Simulation summary

Pb₃SnSe₂Te₂ (P4/mmm, #123), +0.75% strain applied along the [110] axis
functional: GFN1-xTB (tight binding)
strain energy: 1.460 meV atom⁻¹
longitudinal stress in uniaxial tension (+) or compression (−): 2.271 GPa

In₄N₃P (Cm, #8), (001) plane strained biaxially by +2.4%, remaining dimensions unchanged
functional: PET-MAD-S 1.6 (machine-learned potential)
strain energy: 15.23 meV atom⁻¹
average in-plane stress (σxx + σyy)/2 (tensile > 0): 5.438 GPa

V₈O₁₅ (P-1, #2), +2.25% strain applied along the [010] axis
functional: SevenNet-l3i5 (machine-learned potential)
strain energy: 2.953 meV atom⁻¹
longitudinal stress in uniaxial tension (+) or compression (−): 3.943 GPa

LaRhSi2 (Cmcm), +2% uniaxial strain along [010], other dimensions held
functional: MACE-MPA-0 (machine-learned potential)
strain energy: 4.637 meV atom⁻¹
longitudinal stress in uniaxial tension (+) or compression (−): 3.820 GPa

Nb₇Mo (P4/mmm, #123), (110) plane strained biaxially by +1.5%, remaining dimensions unchanged
functional: DFT-PBEsol
remark: doubtful
strain energy: 9.814 meV atom⁻¹

Ga₃Al₂P₄Sb (Imm2, #44), under biaxial strain of +3% in the (001) plane
functional: PET-OMAD-S (machine-learned potential)
strain energy: 12.14 meV atom⁻¹
average in-plane stress (σxx + σyy)/2 (tensile > 0): 2.860 GPa

Te (P3₁21, #152), +3.6% [11-20]/[1-100] shear strain
functional: WC
strain energy: 2.759 meV atom⁻¹
σ_shear: 0.763 GPa

Ga₂TeSe₂ (P1, #1), (001) plane strained biaxially by +2.4%, remaining dimensions unchanged
functional: SevenNet-l3i5+D3(BJ) (machine-learned potential)
strain energy: 7.404 meV atom⁻¹
average in-plane stress (σxx + σyy)/2 (tensile > 0): 1.720 GPa

CrAu3 (Pm-3m), -1% biaxial strain in the (001) plane
functional: PET-OMat-S (machine-learned potential)
strain energy: 0.803 meV atom⁻¹
average in-plane stress (σxx + σyy)/2 (tensile > 0): -0.735 GPa

Ni₂AgCu₅ (Pmm2, #25), uniaxially strained by -3% along [100], zero transverse strain
functional: EAM (force field)
strain energy: 6.937 meV atom⁻¹
longitudinal stress in uniaxial tension (+) or compression (−): -6.450 GPa

CaPdPO₆ (P312, #149), under biaxial strain of -3.6% in the (0001) plane
functional: PET-OMat-S (machine-learned potential)
strain energy: 32.19 meV atom⁻¹
average in-plane stress (σxx + σyy)/2 (tensile > 0): -12.65 GPa

Fe3Al2Si (P-3m1), -1% biaxial strain in the (0001) plane
functional: SevenNet-l3i5 (machine-learned potential)
strain energy: 3.439 meV atom⁻¹
average in-plane stress (σxx + σyy)/2 (tensile > 0): -4.911 GPa

Sc₂Se₃ (Fddd, #70), under biaxial strain of -2% in the (001) plane
functional: DFT-r2SCAN
strain energy: 7.370 meV atom⁻¹
average in-plane stress (σxx + σyy)/2 (tensile > 0): -2.415 GPa

InBi (P4/nmm, #129), under biaxial strain of +2.4% in the (110) plane
functional: DFT (LDA)
remark: doubtful
strain energy: 7.052 meV atom⁻¹

Fe₁₃Ni (Amm2, #38), under biaxial strain of +0.75% in the (100) plane
functional: PET-OMat-S (machine-learned potential)
strain energy: 1.437 meV atom⁻¹
average in-plane stress (σxx + σyy)/2 (tensile > 0): 3.019 GPa

ZrPt7 (Fm-3m), +3% uniaxial strain along [111], other dimensions held
functional: MACE-MPA-0 (machine-learned potential)
strain energy: 14.92 meV atom⁻¹
longitudinal stress in uniaxial tension (+) or compression (−): 9.523 GPa